{"compound": "LiCuAs", "space_group": "F4̄3m, #216", "method": "r2SCAN", "magnetic moment per atom [μB per atom]": 0.0}